Simulation summary

When NbTaTi$_2$O$_8$ (space group Pm) is calculated with GGA-PBE (remark: doubtful: it includes the strain energy of another functional's geometry), the ΔH$_{mix}$ relative to TiNbO$_4$ (Pmn21) and TiTaO$_4$ (Pmn21) is -2.689 meV per atom.